We ran PBEsol on rhombohedral ReIrCu2N6 (space group R-3) (at 8 GPa) and found that its ΔV/V is -2.929 %. When rhombohedral H2ZrTeO6 (space group R-3) (at 16 GPa) is calculated with r2SCAN, the ΔV/V is -6.096 %. When CuIn2SnO6 (space group P-6m2) (at 5 GPa) is calculated with r2SCAN, the ΔV/V is -2.734 %. When tetragonal YNi2Si2 (space group I4/mmm) (at 2 GPa) is calculated with PBEsol, the ΔV/V is -1.296 %. We ran PBE on hcp Os (at 4 GPa) and found that its ΔV/V is -0.959 %. When rhombohedral BaMgSe2 (space group R-3m) (at 4 GPa) is calculated with PBE, the ΔV/V is -7.279 %. When hexagonal InB5N6 (space group P-62m) (at 2 GPa) is calculated with r2SCAN+D3(BJ), the ΔV/V is -4.794 %. We ran rVV10 on hexagonal Si2CGe (space group P-6m2) (at 1 GPa) and found that its ΔV/V is -5.394 %. When hexagonal Na2CuNbO4 (space group P-6m2) (at 1.5 GPa) is calculated with PBE, the ΔV/V is -2.754 %. When In2GaAlN4 (space group P3m1) (at 6 GPa) is calculated with PBE, the ΔV/V is -3.754 %. When tetragonal CdPbO2 (space group P4mm) (at 4.5 GPa) is calculated with rev-vdW-DF2, the ΔV/V is -10.92 %. We ran PBE+D3(BJ) on AlBN2 (space group P-6m2) (at 4.5 GPa) and found that its ΔV/V is -10.92 %. We ran PBE on tetragonal AlNbO4 (space group P-4m2) (at 4 GPa) and found that its ΔV/V is -2.212 %. When trigonal ZrTaNb4N6 (space group P3m1) (at 20 GPa) is calculated with PBE, the ΔV/V is -5.706 %. When tetragonal Pb2HgSn2Te5 (space group P4mm) (at 1 GPa) is calculated with r2SCAN, the ΔV/V is -2.178 %. When hexagonal ZrRuSi (space group P-62m) (at 3 GPa) is calculated with PBEsol, the ΔV/V is -1.399 %. When rhombohedral Hf2Nb2VC5 (space group R3m) (at 4.5 GPa) is calculated with PBEsol, the ΔV/V is -1.487 %. When tetragonal Ca2TiZrO6 (space group P4/mmm) (at 4 GPa) is calculated with r2SCAN, the ΔV/V is -2.105 %. When tetragonal Mg3Zn2O5 (space group I4/mmm) (at 20 GPa) is calculated with PBE, the ΔV/V is -9.706 %. When tetragonal YAgOS (space group I-4m2) (at 4 GPa) is calculated with PBE, the ΔV/V is -4.590 %. We ran PBEsol on tetragonal Sr2HfMnO6 (space group P4/mmm) (at 20 GPa) (remark: not the ground state) and found that its ΔV/V is -8.841 %. When hexagonal W5Mo2N7 (space group P-6m2) (at 6 GPa) is calculated with r2SCAN, the ΔV/V is -1.525 %. When trigonal HfZrCl6 (space group P312) (at 1.5 GPa) is calculated with PBE+D3(BJ), the ΔV/V is -5.397 %. When D022 TiAl3 (at 6 GPa) is calculated with PBEsol, the ΔV/V is -4.763 %.